DFT results

According to r²SCAN+rVV10, a two-dimensional structure of Re2S3Se (remark: doubtful: the cells may differ in a second way, such as a distortion that only some of them made, so their differences needn't come from the stated change) has a work function Φ of 4.60 eV.
According to SevenNet-l3i5 (machine-learned potential), Ag4PdCoSn2 intermetallic (space group Pm) has a Hill-averaged shear modulus GH of 19.01 GPa, an E_Hill of 53.79 GPa, a Poisson's ratio from the Hill-averaged bulk and shear moduli of 0.415, a polycrystalline longitudinal elastic wave velocity vl of 3.652 km s⁻¹, a polycrystalline transverse sound velocity of 1.393 km s⁻¹ and a θD from elastic constants of 180.6 K.